Computed values

compound	symmetry	theory	result	measured
CsSn2BrCl4	I4/mcm	r²SCAN+rVV10	density 3.89 g/cm³; cohesive energy 3.27 eV/atom	-
silicon tetrafluoride	I4̄3m, cubic	r2SCAN	density 2.24 g/cm³; cohesive energy 5.02 eV/atom	density 2.12 g/cm³ (cubic)
beta-manganese pyrovanadate	C2/m, monoclinic	r²SCAN+U	density 3.84 g/cm³; energy above competing phases -16 meV/atom	density 3.79 g/cm³ (thortveitite type, pycnometry)
VBiPbO₅	C2/m, monoclinic	r2SCAN	density 7.46 g/cm³; energy above competing phases 9 meV/atom; cohesive energy 4.93 eV/atom	-
CaMnC	P42/nnm	r2SCAN	density 3.39 g/cm³; energy above competing phases 203 meV/atom; cohesive energy 4.26 eV/atom; states at Fermi level 0.37 per eV per atom	-
BiLiO₂	Cc, monoclinic	r²SCAN+rVV10	density 7.39 g/cm³; cohesive energy 4.01 eV/atom	-
Al₃Zn₂Ni₄Co	P4/mmm, tetragonal	r2SCAN	density 7.24 g/cm³; energy above competing phases 4 meV/atom; cohesive energy 4.18 eV/atom; states at Fermi level 0.47 per eV per atom	-
Pd₃MnGe₂	Pnma, orthorhombic	r2SCAN	density 9.55 g/cm³; energy above competing phases -6 meV/atom; cohesive energy 4.35 eV/atom; states at Fermi level 0.29 per eV per atom	-